First-principles data

cubic V7Ge in Pm-3 by r2SCAN -> bulk modulus K 194 GPa
monoclinic CaOF in C2/m by HSE06 -> bulk modulus K 89 GPa
tetragonal Hf5Pt4Au in P4/mmm, lattice parameters set to Ti5Pt4Au values by PBEsol -> bulk modulus K 335 GPa
rhombohedral InGa3N4 in R3m by PBEsol -> bulk modulus K 169 GPa
HfV6P4 in P-6m2 by PBEsol -> bulk modulus K 210 GPa
orthorhombic trinickel aluminide (Ni3Al) in Cmmm by r2SCAN -> bulk modulus K 201 GPa [lab value: Ni3Al (L1_2, Pm-3m): bulk modulus = 173.9 GPa]
RuCo3Si8 in Cmmm by PBEsol -> bulk modulus K 193 GPa
cubic UPtSn in F-43m by r2SCAN (remark: doubtful) -> bulk modulus K 119 GPa
monoclinic Cd4Sn2S3Se3 in Cm by r2SCAN -> bulk modulus K 63 GPa
Na2GeMoN4 in I-4 by HSE06 -> bulk modulus K 81 GPa
orthorhombic ZrIrSi in Pnma by PBEsol -> bulk modulus K 218 GPa
TaPd in P4/mmm by HSE12s -> bulk modulus K 223 GPa
monoclinic Na4In4Po3Te in Cm by PET-MAD-S 1.6 (machine-learned potential) -> bulk modulus K 23 GPa
monoclinic FeCo2Pt5Ni2 in P2/m by EAM (force field) -> bulk modulus K 221 GPa
cubic Hg7Al in Fm-3m by PBEsol -> bulk modulus K 42 GPa
Pd4Cu3Ga in I4/mmm by PET-MAD-S 1.6 (machine-learned potential) -> bulk modulus K 142 GPa
tetragonal LaCu2Ga2 in P4/nmm by MACE-MPA-0 (machine-learned potential) -> bulk modulus K 71 GPa
cubic CrMn2Pt in Fm-3m by PET-OMat-S (machine-learned potential) -> bulk modulus K 143 GPa
tetragonal Ti2SiPTe2 in P-4m2 by r²SCAN+D3(BJ) -> bulk modulus K 57 GPa
orthorhombic Ag2MgCl2Br2 in Cmmm by vdW-DF2 -> bulk modulus K 27 GPa
tetragonal Mg3Hg2S5 in I-4m2 by PBEsol -> bulk modulus K 59 GPa
trigonal Cu2Ga2Sn in P-3m1 by PBEsol -> bulk modulus K 82 GPa
monoclinic niobium dioxide (NbO2) in C2/m by PBEsol -> bulk modulus K 178 GPa [lab value: NbO2 (tetragonal, I41/a): bulk modulus = 234.55 GPa (298 K, isothermal, Hill average from single-crystal constants, ultrasonic pulse)]
AgIn2F7 in R-3m by SevenNet-0 (machine-learned potential) -> bulk modulus K 76 GPa